Simulation summary

Calculations on Zr4CuGa (P4/mcc) with r²SCAN yield a net magnetization of 0.15 Bohr magnetons per atom.

Calculations on InCr5Se8 (Cm) with r²SCAN yield a net magnetization of 1.07 Bohr magnetons per atom.

Calculations on Hf6MnBi2 (P-62m) with r²SCAN yield a net magnetization of 0.00 Bohr magnetons per atom.

Calculations on Ti8Mo2Ir (C2/m) with r²SCAN yield a net magnetization of 0.00 Bohr magnetons per atom.